According to HSE06 on r2SCAN geometries, a Zn atom (bonded to 4 O; to 3 O without the defect; 2.79 Å from the defect) at interstitial H (charge -1; as a hydroxyl; nearest metals Ga at 2.5 Å, In at 2.6 Å, Zn at 2.8 Å, In at 3.0 Å and In at 3.1 Å) in amorphous InGaZnO₄ with a low mass density of 5.24 g cm⁻³ (remark: such values missed their lab check; a learned potential made the glass; metals trap two of the electrons, and in HSE06 such forms are almost never as stable as charge +1) has a C_Q(⁶⁷Zn) of 47.3 MHz.